Calculated properties

formula	case	method	remark	aluminum-hydrogen distance in the activated complex (bond being broken) [angstrom]	ν$_{imag}$ of the transition state (magnitude, slab frozen) [1/cm]	total net Bader charge of the adsorbed species in the TS geometry [e]	zero-point vibrational energy correction to the forward reaction barrier [eV]
surface reaction AlH(CH$_3$)$_2$(ads) → Al(CH$_3$)$_2$(ads) + H(ads) on Al/Rh-terminated RhAl(110) initially covered with 11.9 F adatoms per nm²	1.01 nm² cell	rev-vdW-DF2	the layer has a lower arrangement that the search missed; the surface itself rearranges; the layer rearranges into a lower form than its reference; may include a further rebuilding of the surface	2.59	381	0.98	-0.06